DFT results

When a Zn atom (with a share of the trapped electrons; neighbours O at 1.89, 1.94 and 2.07 Å; nearest metal In at 2.50 Å; 3.5 Å from the defect) at interstitial H (charge -1; as a hydroxyl; nearest metals Ga at 2.5 Å, Zn at 2.6 Å, Ga at 2.6 Å, In at 2.8 Å and Ga at 3.0 Å) in amorphous InGaZnO4 (cooled at 270 K/ps) is calculated with HSE06 ΔSCF on r2SCAN geometries (remark: not checked against measurements; a learned potential made the glass; metals trap two of the electrons, and in HSE06 such forms are almost never as stable as charge +1; includes a lasting rearrangement of the glass; without the cell's charged background, about 0.2 eV higher per unit of positive charge), the Zn 2p core-level shift (CLS) from the mean Zn binding energy in the pristine film is -0.43 eV.